compound, system, method, remark, "shortest fluorine–silicon distance, from the molecule to the surface [Å]", "shortest fluorine–hydrogen distance, from the molecule to the surface [Å]", maximum Mo-F bond elongation upon adsorption [%], net Bader charge on the adsorbed molecule [e]
β-Si3N4(0001) with a mixed termination of Si-H at 6.0 nm⁻² and NH at 6.0 nm⁻², "MoF6 adsorbed, supercell area of 1.50 nm²", r2SCAN+rVV10, includes a rearrangement of the surface; the adsorbed molecule has a nearly broken bond, 1.62, 1.70, 25, -1.81